First-principles data

cubic Laves phase ZrV$_{2}$ | r²SCAN+rVV10 | electronic density of states near the Fermi level (within about 0.2 eV): 2.016 states/eV per atom
hexagonal Ga$_{2}$CGe [P6$_{3}$/mmc] | r²SCAN | electronic density of states near the Fermi level (within about 0.2 eV): 0.187 states/eV per atom
trigonal NbAlP$_{2}$ [P3m1], at a pressure of 12 GPa | GGA-PBEsol (remark: doubtful: the k-mesh, or the interpolation on it, may be too coarse) | electronic density of states near the Fermi level (within about 0.2 eV): 0.852 states/eV per atom | Fermi-surface average of v$_{F}$: 3.332 10⁵ m/s
hexagonal NbWS$_{4}$ [P$\bar{6}$m2] | r²SCAN+rVV10 | electronic density of states near the Fermi level (within about 0.2 eV): 0.419 states/eV per atom
Mo2W3 [C2/m], on the lattice of Nb2W3 | GGA-PBEsol | electronic density of states near the Fermi level (within about 0.2 eV): 0.508 states/eV per atom
fluorite-type platinum dialuminide [Fm$\bar{3}$m] | WC | electronic density of states near the Fermi level (within about 0.2 eV): 0.393 states/eV per atom | Fermi-surface average of v$_{F}$: 9.977 10⁵ m/s
ZrTe2, sheet, +1% uniaxial strain along a shortest lattice vector | GGA-PBE | electronic density of states near the Fermi level (within about 0.2 eV): 0.289 states/eV per atom | strain energy per atom: 0.253 meV/atom | σ$_{2D}$ (uniaxial, tensile positive): 0.328 N/m
tetragonal ordered Sr$_{0.5}$Ca$_{0.5}$NbO$_{3}$ [P4/mmm] | r²SCAN | electronic density of states near the Fermi level (within about 0.2 eV): 0.254 states/eV per atom
Sr2TiNbO6 [P4/mmm], -3% biaxial strain in the (001) plane | GGA-PBE | electronic density of states near the Fermi level (within about 0.2 eV): 0.194 states/eV per atom | strain energy per atom: 30.12 meV/atom | ⟨σ$_{∥}$⟩ (tension positive): -13.17 GPa
Ta2Se3 [P21/m] | GGA-PBE | electronic density of states near the Fermi level (within about 0.2 eV): 0.409 states/eV per atom
L12 ZrIr$_{3}$ | revPBE | electronic density of states near the Fermi level (within about 0.2 eV): 0.720 states/eV per atom | Fermi-surface average of v$_{F}$: 4.920 10⁵ m/s | G$_{Hill}$: 148.5 GPa | Hill-averaged Young's modulus: 374.4 GPa | C$_{11}$: 393.2 GPa | C$_{12}$: 194.4 GPa
cubic TiAg$_{3}$ [Pm$\bar{3}$m] | GGA-PBEsol (remark: doubtful) | electronic density of states near the Fermi level (within about 0.2 eV): 1.379 states/eV per atom | C$_{11}$: 119.7 GPa | C$_{12}$: 110.0 GPa | maximum local spin moment: 1.288 Bohr magnetons | ν$_{H}$: 0.417
cubic lutetium monotelluride [Fm$\bar{3}$m], at the lattice parameters of LuSe | PBE+D3 | electronic density of states near the Fermi level (within about 0.2 eV): 0.408 states/eV per atom | Fermi-surface average of v$_{F}$: 10.00 10⁵ m/s
tetragonal SrMnIn$_{2}$ [P4/nmm], at the lattice parameters of SrMnBi$_{2}$ | GGA-PBEsol | electronic density of states near the Fermi level (within about 0.2 eV): 0.980 states/eV per atom | maximum local spin moment: 3.621 Bohr magnetons
A15 Nb$_{3}$Os [Pm$\bar{3}$n], uniaxially strained by +2% along [001] | GGA-PBE | electronic density of states near the Fermi level (within about 0.2 eV): 0.688 states/eV per atom | strain energy per atom: 7.320 meV/atom | applied uniaxial stress (σ > 0 for tension): 7.026 GPa
HfSTe [P3m1] | LDA | electronic density of states near the Fermi level (within about 0.2 eV): 0.243 states/eV per atom | Fermi-surface average of v$_{F}$: 3.959 10⁵ m/s
tetragonal Sr$_{2}$ZrNbO$_{6}$ [P4/mmm], at a pressure of 8 GPa | LDA | electronic density of states near the Fermi level (within about 0.2 eV): 0.198 states/eV per atom
cubic perovskite BaRuO3 [Pm-3m] | r²SCAN | electronic density of states near the Fermi level (within about 0.2 eV): 0.255 states/eV per atom | spin polarization near the Fermi level: -51.74 % | maximum local spin moment: 1.174 Bohr magnetons
beta′-AgZn [Pm-3m] | SCAN | electronic density of states near the Fermi level (within about 0.2 eV): 0.232 states/eV per atom | Fermi-surface average of v$_{F}$: 15.30 10⁵ m/s
hexagonal Ti$_{3}$SeS$_{2}$ [P$\bar{6}$m2] | GGA-PBE (remark: doubtful) | electronic density of states near the Fermi level (within about 0.2 eV): 0.225 states/eV per atom
ThCr2Si2-type BaRh$_{2}$As$_{2}$ [I4/mmm] | AM05 | electronic density of states near the Fermi level (within about 0.2 eV): 0.634 states/eV per atom
InAlNSb [Pmm2] | r²SCAN+D3(BJ) | electronic density of states near the Fermi level (within about 0.2 eV): 0.282 states/eV per atom | Fermi-surface average of v$_{F}$: 7.885 10⁵ m/s
tetragonal Ru$_{4}$Rh [I4/mmm] | GGA-PBEsol | electronic density of states near the Fermi level (within about 0.2 eV): 1.081 states/eV per atom
rhombohedral Cd$_{2}$AsCl [R$\bar{3}$m] | GGA-PBE | electronic density of states near the Fermi level (within about 0.2 eV): 0.207 states/eV per atom | Fermi-surface average of v$_{F}$: 5.613 10⁵ m/s
cubic BaMoO$_{3}$ | RPBE | electronic density of states near the Fermi level (within about 0.2 eV): 0.409 states/eV per atom
tetragonal Ti$_{2}$NbC$_{2}$N [I4mm] | WC | electronic density of states near the Fermi level (within about 0.2 eV): 0.347 states/eV per atom
hexagonal MgBi [P$\bar{6}$m2] | r²SCAN (remark: doubtful: it relaxed to a cell whose proportions differ from the given one's by over 8%) | electronic density of states near the Fermi level (within about 0.2 eV): 0.609 states/eV per atom | Fermi-surface average of v$_{F}$: 8.303 10⁵ m/s
monoclinic ZrNb$_{7}$ [P2/m], -2.25% equibiaxial strain in (100) | GGA-PBEsol | electronic density of states near the Fermi level (within about 0.2 eV): 1.472 states/eV per atom | ⟨σ$_{∥}$⟩ (tension positive): -2.881 GPa
rhombohedral GaAlNAs [R3m] | GGA-PBEsol | electronic density of states near the Fermi level (within about 0.2 eV): 0.142 states/eV per atom
tetragonal ZrZn$_{3}$ [I4/mmm] | LDA | electronic density of states near the Fermi level (within about 0.2 eV): 0.376 states/eV per atom
antiperovskite Sc$_{3}$BIn [Pm$\bar{3}$m] | LDA | electronic density of states near the Fermi level (within about 0.2 eV): 0.979 states/eV per atom
Ti2Ir3Pt3B2 [P4mm], at 12 GPa | PBE+rVV10L | electronic density of states near the Fermi level (within about 0.2 eV): 0.512 states/eV per atom